| compound | space group | method | formation energy [eV per atom] | lab value |
|---|---|---|---|---|
| NiTiTe2 | P3m1, no. 156 | r2SCAN+rVV10 | -0.52 | - |
| ScIrSbTe5 | P4/nmm, no. 129 | r2SCAN+rVV10 | -0.32 | - |
| YCu2Si | P21/m, no. 11 | r²SCAN | -0.51 | - |
| AuScTe3 | P21/m, no. 11 | r2SCAN+rVV10 | -0.71 | - |
| Sr3SnOS4 | Cm, no. 8 | r²SCAN | -1.95 | - |
| BiTi2O5 | C2/m | r2SCAN+U+rVV10 | -2.70 | - |
| In | I41/amd, no. 141 | r²SCAN | 0.00 | - |
| Bi2PtO6 | P21/c, no. 14 | r2SCAN+rVV10 | -0.97 | - |
| FeP2TeO8 | P-1, no. 2 | r2SCAN+U | -1.99 | - |
| TiNbMn4SnSb | P4/mmm, no. 123 | r²SCAN | -0.17 | - |
| Bi2ZrO5 | P42/n, no. 86 | r2SCAN+rVV10 | -2.22 | - |
| CaAu3BiF2 | P4mm | r²SCAN | -1.60 | - |
| Ti4MnN2 | Cmcm, no. 63 | r²SCAN | -1.17 | - |
| Pd13Te3 | Fd-3m, no. 227 | r²SCAN | -0.22 | - |
| CuAgBi | P63/mmc | r2SCAN+rVV10 | 0.27 | - |
| LaCu2InO5 | P21/m, no. 11 | r²SCAN | -1.78 | - |
| Mg2Si3Te6S2 | Fmm2, no. 42 | r2SCAN+rVV10 | -0.47 | - |
| Li5NiN2 | P6/mmm | r²SCAN | -0.41 | - |
| YBiIrSe5 | P21/m, no. 11 | r2SCAN+rVV10 | -0.92 | - |
| Mg3P2 | P-3m1, no. 164 | r2SCAN+rVV10 | -0.78 | Mg3P2 (Ia-3): formation enthalpy -464.6 kJ/mol, or -0.9631 eV/atom (298 K, relative to white phosphorus) |
| CaSn(CO3)2 | P21/c, no. 14 | r²SCAN | -1.87 | - |
| TiP3N6 | P21/c, no. 14 | r2SCAN+rVV10 | -0.78 | - |
| Ti3MnC4 | Pm-3m | r²SCAN | -0.64 | - |
| Cu5TeS4 | P-1 | r2SCAN+rVV10 | -0.24 | - |